Simulation summary

RuCoNi₂ [Imm2, #44], uniaxial strain ∥ [001]: -0.75% by PBEsol => magnetization M 0.76 Bohr magnetons per atom
Fe5Pt4Ni [P4/mmm] by PBEsol => K0 229 GPa
Li₂MgI₄ [P2/m, #10] by HSE12 => calculated Eg 3.65 eV
Sc₃RhCo₂Ge₃ [Amm2, #38] by vdW-DF3-opt2 => electronic density of states near the Fermi level (within about 0.2 eV) 0.497 states/eV per atom